{"compound": "hydroxylated monoclinic ZrO2(-111), with 2.3 terminal OH, 2.3 bridging OH and 2.3 H2O per nm²", "system": "recoil ejection of H2O from the surface, COM kick to H2O along the outward normal, 1 O-Zr bond to slab, group's O at depth 0.23 Å from topmost atom, A_cell = 1.33 nm², T = 0 K", "method": "r2SCAN molecular dynamics", "remark": "not checked against measurements; may be off, as the trajectory didn't conserve energy well", "outward translational energy of desorbed H2O (estimated, 1.494 eV recoil) [eV]": 0.06}
{"compound": "initially bare amorphous InGaZnO4, then modified (added HCl: 6.0 per nm²)", "system": "recoil ejection of H2O from the surface, kick along the outward normal to the group H2O as a whole, which has 1 O-Ga bond to the surface and whose O lies 1.87 Å below the highest atom, 1.16 nm² cell at 0 K", "method": "r2SCAN molecular dynamics", "remark": "not checked against measurements; a learned potential made the glass", "outward translational energy of desorbed H2O (estimated, 3.097 eV recoil) [eV]": 0.25, "outward translational energy of desorbed H2O (estimated, 4.13 eV recoil) [eV]": 1.27}